Computed values

| formula | symmetry | case | functional | linear thermal expansion at 300 K in dynamics under a potential corrected by DFT [10⁻⁶/K] |
|---|---|---|---|---|
| Na2DyCl5 | P21/c | temperature: 800 | PET-OMat corrected by r2SCAN+rVV10, by classical dynamics at 300 K | 39.3 |